* FeIn₂Se₄ (iron diindium tetraselenide) (I4̄2m, tetragonal), (101)-oriented surface, thickness t = 10.3 Å: DFT (PBEsol) density of states within about 0.2 eV of the Fermi level 0.403 states/eV per atom, spin polarisation near the Fermi level -99.71 %, largest spin moment on one atom 3.111 μB
* Ta₂W (P3̄m1, trigonal), (112̄0)-oriented surface, thickness t = 9.1 Å: optB88-vdW density of states within about 0.2 eV of the Fermi level 0.992 states/eV per atom
* Ba₂NiCu (R3m, rhombohedral), (112̄0)-oriented surface, thickness t = 4.3 Å: DFT (PBEsol) density of states within about 0.2 eV of the Fermi level 0.986 states/eV per atom
* RhCo₃ (Pm3̄m, cubic): r2SCAN meta-GGA density of states within about 0.2 eV of the Fermi level 0.783 states/eV per atom, mean Fermi velocity 4.335 10⁵ m/s, spin polarisation near the Fermi level -58.99 %, largest spin moment on one atom 2.093 μB
* LaPtGa₂Al (Imm2, orthorhombic), (100)-oriented surface, thickness t = 12.8 Å: BEEF-vdW density of states within about 0.2 eV of the Fermi level 0.605 states/eV per atom
* WMo₂Ge₄Si₂ (Fmm2, orthorhombic), (110)-oriented surface, thickness t = 8.0 Å: DFT-LDA density of states within about 0.2 eV of the Fermi level 0.500 states/eV per atom
* Ca₂ScO₃ (Immm, orthorhombic), (001)-oriented surface, thickness t = 9.9 Å: r2SCAN meta-GGA density of states within about 0.2 eV of the Fermi level 0.276 states/eV per atom
* La₂Sc₂BiSb (I4mm, tetragonal), (100)-oriented surface, thickness t = 4.5 Å: r2SCAN meta-GGA density of states within about 0.2 eV of the Fermi level 1.795 states/eV per atom